Computed values

reaction Ru(hfac)2(CO)2* → Ru(CF3C(O)CC(CF3)O)(hfac)(CO)2* + H* on Ru(0001) precovered with 3.8 CO per nm², 1.59 nm² cell, hfac: hexafluoroacetylacetonate; optB88-vdW//rev-vdW-DF2 (remark: the same calculation in rev-vdW-DF2 missed its lab check on clean surfaces' barriers; the barrier may be too high, as the path starts above the reactants' lowest state); activation barrier from the adsorbed reactant: 1.12 eV; energy of the transition state less that on the clean surface, both relative to the gas: 0.29 eV
Si<sub>2</sub>N<sub>2</sub>O (space group Cmc2<sub>1</sub>, orthorhombic), Cu incorporated on the Si sublattice, total magnetization (μB): 4 for q = +1, 3 for q = 0; HSE06; transition level above valence band (+1/0): 0.53 eV; transition level below conduction band (+1/0): 6.07 eV
anosovite-type Ta<sub>3</sub>N<sub>5</sub>, K incorporated on the Ta sublattice, 8f Wyckoff site, 6 N neighbours, mean distance 2.09 Å; HSE06 (remark: a lower state may be missing; a further charge may be stable); lowest stable charge: -4 e
dissociation of adsorbed (CH3)2NNH2 into adsorbed CH3N(CH2)NH2 and H on Mo(110) with 1.7 preadsorbed ethylbenzene molecules per nm², 1.75 nm² cell, PhEt: ethylbenzene; harmonic transition-state theory on r2SCAN+rVV10//rev-vdW-DF2 (remark: the same calculation in rev-vdW-DF2 missed its lab check on clean surfaces' barriers; the search may have missed a lower arrangement of the layer; any barrier to entering the layer is left out; may be too fast, as any rise to the separated fragments isn't counted); log10 of the reaction probability per collision from the gas (300 °C, if the layer doesn't block it): 0.0
oxygen vacancy in amorphous mixed Ga–Sn oxide, metal ratio Ga:Sn = 1:1; HSE06 (relaxed in HSE06) (remark: a learned potential made the glass; probably too shallow; leaves out levels buried in the valence band; some of its traps are shallow in r2SCAN, and may ionise in a larger cell); standard deviation over sites of the filled Kohn-Sham defect level (charge 0): 0.40 eV
Nb (space group Im-3m, cubic), substitutional Ta, periodic simulation cell of 108 sites; r2SCAN; magnetic moment of Ta: 0.00 μB
CHCHCC surface species on a Ni<sub>2</sub>Al<sub>3</sub>(10-11) slab with aluminum termination; r2SCAN+rVV10//rev-vdW-DF2 (remark: the same calculation in rev-vdW-DF2 missed its lab check); formation energy (against CH4(g) and H2(g)): 5.34 eV
hydroxylated monoclinic HfO<sub>2</sub>(-111) with 2.3×10¹⁴ cm⁻² terminal and 2.3×10¹⁴ cm⁻² bridging OH groups, reaction O-H* + Cu(acac)2 → O-Cu(acac)* + Hacac (first ligand exchange), periodic surface cell, 1.31 nm²; r2SCAN+rVV10 (remark: this method missed its lab check on barriers; a higher saddle may lie on the way; a lower path may exist); overall barrier (largest rise from any state to a later one, desorption included): 2.01 eV